Simulation summary

gas-phase reaction TiI3 → TiI2 + I | r2SCAN-D4//PBE0-D3(BJ) | reaction enthalpy for bond cleavage at 298 K: 298.9 kJ/mol
amorphous oxide with a metal composition of In:Ga:Zn = 2:2:1, O atom (bonded to 1 In and 2 Ga at 1.84 to 2.12 Å) (the lower in coupling of 2 such), melt-quench model no. 4, without defects | LAK on r2SCAN geometries (remark: such values missed their lab check; a learned potential made the glass) | ¹⁷O C_Q: 5.15 MHz
4H-SiC, N–vacancy defect pair (N$_\text{C}$–V$_\text{Si}$), 4H polytype, charge -1, spin 1, on the hexagonal site of C and the quasi-cubic site of Si, about Cs symmetry, nucleus: Si with 4 C at 1.82 to 1.90 Å, 1.82 Å from the atom with the most spin, mean of 2 alike, the lower in isotropic coupling's size of 2 such | DFT-HSE06 | Voronoi atomic spin population ρ: 0.001 electrons | net s-electron spin within the atom's projector augmented-wave sphere: -0.003 electrons | spin-up minus spin-down p occupation in the atom's PAW sphere: -0.007 electrons | integrated d spin density inside the atomic PAW sphere: 0.007 electrons
a shorted capacitor of polar (Pca21) Hf0.5Zr0.5O2 (111) between V-ended VN(111) electrodes, 6 cation planes thick, ordered alloy, rock-salt VN strained to fit the film, abrupt single-domain model, polarization counted from cubic fluorite | r2SCAN+rVV10 (remark: not checked against measurements; the electrode is strained by up to 6.9%; an electrode reconstructed) | out-of-plane zero-field polarization of the structure at the film center, relative to cubic fluorite: 32.1 μC/cm² | dielectric displacement at the film centre: 31.8 μC/cm² | perpendicular strain ε$_{⊥}$ at the centre of the film, measured from bulk with the same in-plane lattice: -0.1 %
[BiCl$_{2}$(H$_{2}$O)$_{6}$]⁺(aq), DD-8 geometry, singlet | ωB97M-V/SMD//B3LYP-D4 with no outer waters | q$_{IAO}$(Bi): 1.58 e | IAO charge per coordinated Cl (avg.): -0.60 e | average IAO charge per water ligand: 0.10 e | most positive H atomic charge (IAO): 0.429 e
Al8Mo3 [C2/m], Al vacancy, the 4i Al site whose nearest neighbor is Mo at 2.55 Å, cell with β = 101° | r2SCAN + dilute-defect thermodynamics (remark: not checked against measurements) | low-T effective defect formation energy, E$_{f}$^eff, for the on-stoichiometry crystal: 1.96 eV
clean Pt(111), C atom (in C2H6N; bonded to 3 H and N; one of 2 alike) of the adsorbed product of the step SiMe3(NMe2) → SiMe3* + NMe2*, coverage 0.94 × 10¹⁴ cm⁻² | r2SCAN+rVV10 (remark: the program warned about the relaxation's electronic state; the product may have lower forms) | shortest C–H bond: 1.09 angstrom | longest C-H bond distance: 1.10 angstrom | C-N bond distance: 1.47 angstrom | Δz above the uppermost heavy atom of the adsorbate-free surface: 2.6 angstrom
polar orthorhombic (Pca21) ZrO$_{2}$ with Ni on 3.12% of the cation sites and compensating vacancies on 1.56% of the O sites, zero stress, single Zr$_{31}$NiO$_{63}$ SQS, lowest-energy unconstrained switching path found, 32 f.u. reversed | r2SCAN+rVV10 | transition-state volume per cation: 33.88 Å^3 | calculated energy gap (at the transition state): 2.43 eV
ferroelectric orthorhombic HfO$_{2}$, Cr interstitial | DFT-r2SCAN (remark: a lower state may be missing) | local magnetic moment on the Cr atom in charge state +5, within its PAW sphere: 1.02 μB | local magnetic moment on the Cr atom in charge state +4, within its PAW sphere: 1.77 μB | local magnetic moment on the Cr atom in charge state +3, within its PAW sphere: 2.48 μB | local magnetic moment on the Cr atom in charge state +2, within its PAW sphere: 1.71 μB | local magnetic moment on the Cr atom in charge state +1, within its PAW sphere: 0.92 μB
gaseous GeCl3Br, name: bromotrichlorogermane | r2SCAN-D4//ωB97X-D3(BJ) (remark: this method's mean absolute error is over its lab check's limit) | vertical ionisation energy (VIE): 10.77 eV
amorphous oxide with a metal composition of In:Ga:Zn = 5:1:3, O atom (bonded to 2 In and 1 Zn; 2.58 Å from the defect) at interstitial H (charge -1; as H on metal; nearest metals In at 1.8 Å, Zn at 1.9 Å, In at 2.3 Å, Ga at 2.5 Å and Zn at 3.4 Å) | DFT-r2SCAN (remark: not checked against measurements; a learned potential made the glass; usually not the lowest form at this charge; without the cell's charged background, about 0.2 eV higher per unit of positive charge; with the core hole its sign may differ) | O 1s binding energy shift in the initial-state approximation, relative to the O mean in the pristine film: -0.80 eV | initial-state contribution to the O 1s binding energy shift, referenced to the same atom with no defect present: -0.04 eV
Cu [Fm-3m], cleavage through a sheet of Ru on Cu sites in the (111) plane, 4.52 Ru per nm² or 1 per 4 primitive cells of the plane, neutral cell, cut between atomic planes 2.06 Å apart, with Ru on the relaxed surface after cleaving | DFT-r2SCAN | Bader charge on Ru: -0.25 e | minimum Ru-Cu distance: 2.527 angstrom | Ru height above the topmost host atom: 0.00 angstrom